We ran DFT-PBEsol on Ti<sub>2</sub>CN (P-3m1) (ordering with P-3m1 symmetry, 33% of pairs unlike) and found that its heat of formation is -1.23 eV atom⁻¹.
When Cr<sub>2</sub>Nb<sub>5</sub> (R-3m) is calculated with PET-OMat-S (machine-learned potential), the minimum optical phonon frequency ω<sub>min</sub> at the Γ point (imaginary modes negative) is 136.8 cm^-1.